{"compound": "LiZnAsO4·H2O", "space_group": "Pna21", "method": "r2SCAN", "highest lattice vibrational frequency [cm^-1]": 3704, "highest zone-center longitudinal optical phonon frequency [cm^-1]": 3704, "phonon band centre [cm^-1]": 649, "first-moment Debye temperature [K]": 1245, "largest gap in the vibrational density of states (VDOS) [cm^-1]": 1952, "zero-point energy [meV/atom]": 120.7}
{"compound": "HgO2Rb2", "space_group": "#139", "method": "r2SCAN", "highest lattice vibrational frequency [cm^-1]": 689, "highest zone-center longitudinal optical phonon frequency [cm^-1]": 689, "phonon band centre [cm^-1]": 182, "first-moment Debye temperature [K]": 348, "largest gap in the vibrational density of states (VDOS) [cm^-1]": 322, "zero-point energy [meV/atom]": 33.8}
{"compound": "Ba6S2SeTe3", "space_group": "#12", "method": "r2SCAN+rVV10", "highest lattice vibrational frequency [cm^-1]": 207, "highest zone-center longitudinal optical phonon frequency [cm^-1]": 207, "phonon band centre [cm^-1]": 100, "first-moment Debye temperature [K]": 191, "largest gap in the vibrational density of states (VDOS) [cm^-1]": 0, "zero-point energy [meV/atom]": 18.5}
{"compound": "S9Sb8", "space_group": "#166", "method": "r2SCAN+rVV10", "remark": "has imaginary modes; may be too low, without LO-TO splitting", "highest lattice vibrational frequency [cm^-1]": 283}
{"compound": "GeLi2MgO4", "space_group": "#31", "method": "r2SCAN", "highest lattice vibrational frequency [cm^-1]": 829, "highest zone-center longitudinal optical phonon frequency [cm^-1]": 829, "phonon band centre [cm^-1]": 425, "first-moment Debye temperature [K]": 816, "largest gap in the vibrational density of states (VDOS) [cm^-1]": 77, "zero-point energy [meV/atom]": 79.1}
{"compound": "CuAl5S8", "space_group": "F-43m", "method": "r2SCAN", "highest lattice vibrational frequency [cm^-1]": 488, "highest zone-center longitudinal optical phonon frequency [cm^-1]": 486, "phonon band centre [cm^-1]": 273, "first-moment Debye temperature [K]": 524, "largest gap in the vibrational density of states (VDOS) [cm^-1]": 7, "zero-point energy [meV/atom]": 50.8}
{"compound": "Au2Se", "space_group": "#129", "method": "r2SCAN+rVV10", "remark": "may be too low, without LO-TO splitting", "highest lattice vibrational frequency [cm^-1]": 234}
{"compound": "CaGa2S4", "space_group": "Cccm", "method": "r2SCAN", "highest lattice vibrational frequency [cm^-1]": 414, "phonon band centre [cm^-1]": 215, "first-moment Debye temperature [K]": 412, "largest gap in the vibrational density of states (VDOS) [cm^-1]": 33, "zero-point energy [meV/atom]": 39.9, "mass-specific isochoric heat capacity at 298 K [J g⁻¹ K⁻¹]": 0.510}
{"compound": "Heusler Ru2MnGa", "space_group": "Fm-3m", "method": "r2SCAN", "highest lattice vibrational frequency [cm^-1]": 286, "phonon band centre [cm^-1]": 198, "first-moment Debye temperature [K]": 380, "largest gap in the vibrational density of states (VDOS) [cm^-1]": 0, "zero-point energy [meV/atom]": 36.8, "mass-specific isochoric heat capacity at 298 K [J g⁻¹ K⁻¹]": 0.282}
{"compound": "GaO3Sc", "space_group": "#148", "method": "r2SCAN", "highest lattice vibrational frequency [cm^-1]": 718, "highest zone-center longitudinal optical phonon frequency [cm^-1]": 718, "phonon band centre [cm^-1]": 372, "first-moment Debye temperature [K]": 713, "largest gap in the vibrational density of states (VDOS) [cm^-1]": 0, "zero-point energy [meV/atom]": 69.1}
{"compound": "Bi2Cs2Pd", "space_group": "#63", "method": "r2SCAN+rVV10", "highest lattice vibrational frequency [cm^-1]": 194, "phonon band centre [cm^-1]": 70, "first-moment Debye temperature [K]": 135, "largest gap in the vibrational density of states (VDOS) [cm^-1]": 37, "zero-point energy [meV/atom]": 13.1, "mass-specific isochoric heat capacity at 298 K [J g⁻¹ K⁻¹]": 0.156}
{"compound": "Al(OH)2Cl·2H2O", "space_group": "C2/c", "method": "r2SCAN+rVV10", "highest lattice vibrational frequency [cm^-1]": 3758, "highest zone-center longitudinal optical phonon frequency [cm^-1]": 3757, "phonon band centre [cm^-1]": 1027, "first-moment Debye temperature [K]": 1970, "largest gap in the vibrational density of states (VDOS) [cm^-1]": 1757, "zero-point energy [meV/atom]": 191.0}